Computed values

At the r2SCAN level, hexagonal CaNi<sub>5</sub> (space group P6/mmm, No. 191) shows a slope of ln(magnetic moment) vs. ln(volume) of 0.98 and a bulk modulus B of 137 GPa.

At the r2SCAN level, Ta5Co4P4 (space group I4/m) shows a slope of ln(magnetic moment) vs. ln(volume) of 3.30 and a bulk modulus B of 247 GPa.

According to r2SCAN, tetragonal MoMn<sub>2</sub>GeN (space group P4/mbm, No. 127) has a slope of ln(magnetic moment) vs. ln(volume) of 1.30 and a bulk modulus B of 143 GPa.

According to r2SCAN, La3In (space group P63/mmc) has a slope of ln(magnetic moment) vs. ln(volume) of 6.00 and a bulk modulus B of 37.1 GPa.

According to r2SCAN, trigonal Sr<sub>3</sub>Ca<sub>2</sub>Mg<sub>4</sub> (space group P-3m1, No. 164) has a slope of ln(magnetic moment) vs. ln(volume) of -1.96 and a bulk modulus B of 20.4 GPa.

At the r2SCAN level, EuPd3 (space group Pm-3m) shows a slope of ln(magnetic moment) vs. ln(volume) of 0.11 and a bulk modulus B of 113 GPa.

According to r2SCAN, trigonal Ta<sub>3</sub>Mn<sub>8</sub>Zn (space group P3m1, No. 156) has a slope of ln(magnetic moment) vs. ln(volume) of 2.31 and a bulk modulus B of 99.6 GPa.

According to r2SCAN, cubic NbV<sub>4</sub>Sn (space group F-43m, No. 216) has a slope of ln(magnetic moment) vs. ln(volume) of 0.78 and a bulk modulus B of 171 GPa.